Computed values

Formula  Space group  Case  Method  Remark  Result  measured
Hg6S2SeTe3  Cm  -1% biaxial strain in the (001) plane  MACE-MPA-0+D3(BJ) (machine-learned potential)  -  volume 31 Å³ per atom  -
tetragonal LaOBiS2  -  -0.75% uniaxial strain along [110]  PBE+D3(BJ)  doubtful  hole mass (harmonic mean over directions) 1.528 m_e  -
Ni6TaGeSi  P-6  -  MACE-MPA-0 (machine-learned potential)  -  formation energy -0.3 eV per atom  -
tetragonal SrIn2Ag  P4/mmm, tetragonal  -1.5% uniaxial strain along [100]  GGA-PBE  -  density of states within about 0.2 eV of the Fermi level 0.351 states/eV per atom; mean Fermi velocity 7.155 10⁵ m/s; uniaxial stress, positive in tension -0.717 GPa  -
zircon-type CaCrO4  -  -0.75% biaxial strain in the (001) plane  GGA-PBE  -  static dielectric constant 9  -
orthorhombic MgCdHF3  Cmcm, orthorhombic  +1.5% biaxial strain in the (001) plane  PET-OMat-S (machine-learned potential)  -  energy relative to the unstrained cell 1.868 meV/atom; mean in-plane stress, positive in tension 1.523 GPa  -
trigonal VSiCSn  P3m1, trigonal  -  rSCAN  -  density of states within about 0.2 eV of the Fermi level 0.339 states/eV per atom; mean Fermi velocity 3.377 10⁵ m/s; spin polarisation near the Fermi level 41.71 %; largest spin moment on one atom 2.546 μB  -
tetragonal CsLiSnN2  P-4m2, tetragonal  -0.5% biaxial strain in the (001) plane  PBEsol+D3(BJ)  -  computed smallest direct gap 0.922 eV  -
trigonal HfMoN2  P-3m1, trigonal  -  AM05  -  computed band gap 0.0 eV  -
orthorhombic Cs2CoP2  Cmcm, orthorhombic  -  GGA-PBE  -  volume 31 Å³ per atom  -
LiGaS2  P21  -  PET-OMAD-S+D3(BJ) (machine-learned potential)  -  transverse speed of sound in a polycrystal 2.539 km/s; elastic Debye temperature 316.5 K  -
Sn2GeSe6  C2/m  -2.4% biaxial strain in the (001) plane  CHGNet 0.3.0+D3(BJ) (machine-learned potential)  -  energy relative to the unstrained cell 2.783 meV/atom; mean in-plane stress, positive in tension -0.659 GPa  -
ZrGeSi2O8  C2/m  -  GGA-PBEsol  -  volume 9 Å³ per atom  -
monoclinic BiBr  C2/m, monoclinic  on the lattice of BiI  DFT-LDA  doubtful: the gap is so narrow that the bands may be inverted  mean electron effective mass 0.12 electron masses  -
cubic BiScH6  Fm-3m, cubic  -  PET-OMAD-S (machine-learned potential)  -  bulk modulus 37 GPa  -
tetragonal HfTiO4  I-4m2, tetragonal  +3% uniaxial strain along [001]  GW (G0W0@PBE)  -  computed band gap 4.1 eV  HfTiO4 (orthorhombic, Pbcn): optical gap = 3.42 eV (film, as deposited, indirect allowed transition, XPS Hf:Ti 0.48:0.52, optical absorption)